First-principles data

[SevenNet-0 (machine-learned potential)] hexagonal Hf6GaP2 [P-62m]: softest optical mode frequency at q = 0 (negative if unstable) = 62.48 1/cm